Computed values

According to PET-OMat-S (machine-learned potential), ordered Sb2Se0.75Te0.25 [P3m1, #156] (-3.6% biaxial strain in (0001), no Poisson relaxation) has an energy relative to the unstrained structure of 26.66 meV per atom and a mean in-plane stress σ∥ (positive = tensile) of -4.287 GPa.

At the MEAM (force field) level, CSi7 [Amm2] (+2.4% biaxial strain in the (100) plane, other dimensions held) shows an energy relative to the unstrained structure of 16.29 meV per atom and a mean in-plane stress σ∥ (positive = tensile) of 5.862 GPa.

At the SCAN level, Al2NP [P3m1, #156] (+2.4% biaxial strain in (10-10), no Poisson relaxation) shows an energy relative to the unstrained structure of 14.28 meV per atom and a mean in-plane stress σ∥ (positive = tensile) of 6.647 GPa.

According to DFT-PBEsol, ferroelectric LiTaO3 [R3c] (-2.4% biaxial strain in the (11-20) plane) has an energy relative to the unstrained structure of 12.59 meV per atom and a mean in-plane stress σ∥ (positive = tensile) of -7.838 GPa.

At the PET-MAD-S 1.6 (machine-learned potential) level, NbCr2Si6 [C222] (+2% biaxial strain in the (001) plane, other dimensions held) shows an energy relative to the unstrained structure of 12.53 meV per atom and a mean in-plane stress σ∥ (positive = tensile) of 7.511 GPa.

At the GFN1-xTB (tight binding) level, AlGa2As3 [Imm2, #44] ((001)-plane biaxial strain: +1%) shows an energy relative to the unstrained structure of 1.153 meV per atom and a mean in-plane stress σ∥ (positive = tensile) of 0.789 GPa.

At the MACE-MPA-0 (machine-learned potential) level, TaZrC2 [R-3m, #166] (uniaxial [0001] strain of +2%, laterally clamped) shows an energy relative to the unstrained structure of 8.838 meV per atom and a σ (uniaxial, tension positive) of 11.49 GPa.

At the DFT-PBE level, InGaAl2O6 [R3] (+1.6% biaxial strain in the (0001) plane) shows an energy relative to the unstrained structure of 6.803 meV per atom and a mean in-plane stress σ∥ (positive = tensile) of 6.968 GPa.